Formula, Symmetry, Functional, net magnetization [μB per atom]
Ba3P4Sc2, Pnnm, r²SCAN, 0.00
CHfZr2, R3m, r²SCAN, 0.00